{"compound": "Mo12Pt2AgAl", "space_group": "P2/m", "method": "EAM (force field)", "min. optical phonon freq. at Γ (imag. as negative) [1/cm]": 87.18}
{"compound": "FePtPdNi", "space_group": "Pmm2", "method": "MACE-MPA-0 (machine-learned potential)", "min. optical phonon freq. at Γ (imag. as negative) [1/cm]": 73.00}
{"compound": "LiCaP", "space_group": "P6̄2m", "method": "PBEsol", "min. optical phonon freq. at Γ (imag. as negative) [1/cm]": 149.9}
{"compound": "cubic tungstia", "method": "PBE", "remark": "doubtful", "min. optical phonon freq. at Γ (imag. as negative) [1/cm]": -298.4}
{"compound": "elemental silicon (Si)", "space_group": "Ia3̄", "system": "P = 4.5 GPa", "method": "PBEsol", "min. optical phonon freq. at Γ (imag. as negative) [1/cm]": 131.2}
{"compound": "LiCo₂O₃", "space_group": "C2/c", "method": "MACE-MPA-0 (machine-learned potential)", "min. optical phonon freq. at Γ (imag. as negative) [1/cm]": 83.43}
{"compound": "WTeO", "system": "atomically thin sheet", "method": "PET-OMAD-S (machine-learned potential)", "min. optical phonon freq. at Γ (imag. as negative) [1/cm]": 88.65}
{"compound": "WNi₂Al", "space_group": "Fm3̄m", "system": "P = 16 GPa", "method": "PET-OMAD-S (machine-learned potential)", "min. optical phonon freq. at Γ (imag. as negative) [1/cm]": 170.3}